First-principles data

| crystal | functional | remark | result |
|---|---|---|---|
| Fm-3m ScS(100) on P4/mmm BaNb7O9(001) | r2SCAN+rVV10 | - | work of separation 1.33 J/m^2; smallest cross-interface atomic separation 2.14 Å; Φ(film) − Φ(substrate) -0.335 eV |
| Ti(0001)/AlSb(110) interface, coincidence cell 3 | r2SCAN+rVV10 | - | smallest cross-interface atomic separation 2.49 Å; interface dipole 0.432 eV |
| Na$_2$O(111)/Ta$_3$N$_5$(001) interface | r2SCAN+rVV10 | - | work of separation 1.89 J/m^2; smallest cross-interface atomic separation 1.98 Å; interface dipole -3.50 eV |
| Hf$_5$Si$_3$(10$\bar{1}$0)/ZnSnF$_6$(01$\bar{1}$2) interface | r2SCAN+rVV10 | - | smallest cross-interface atomic separation 2.07 Å; interface dipole -2.45 eV |
| Ru(0001)/MgO$_2$H$_2$(0001) interface | r2SCAN+rVV10 | - | smallest cross-interface atomic separation 2.56 Å; interface dipole 1.28 eV |
| RuO$_2$(100)/NbRu(101) interface | r2SCAN+rVV10 | - | work of separation 4.76 J/m^2; smallest cross-interface atomic separation 2.07 Å; Φ(film) − Φ(substrate) 1.32 eV |
| TaC(100)/SiC(110) [F$\bar{4}$3m] interface | r2SCAN+rVV10 | this method failed a lab check: work of separation | work of separation 2.11 J/m^2 |
| LiF(100)/NdOCl(001) interface | r2SCAN+rVV10 | - | work of separation 0.192 J/m^2; smallest cross-interface atomic separation 3.19 Å; interface dipole -0.249 eV |